Simulation summary

rev-vdW-DF2 predicts that Hf(CH3O)(MeCp)2(CH3)(NH3) adsorbed on Hf/N-terminated HfN(100) has a shortest Hf-N distance (adsorbate Hf, surface N) of 2.21 Å, a d_min(Hf_ads-Hf_surf) of 3.06 Å, a shortest C-Hf distance (adsorbate C, surface Hf) of 2.35 Å, a shortest H-Hf distance (adsorbate H, surface Hf) of 2.28 Å, a shortest O-Hf distance (adsorbate O, surface Hf) of 2.19 Å and a d_max(Hf-C) within the adsorbate of 2.65 Å.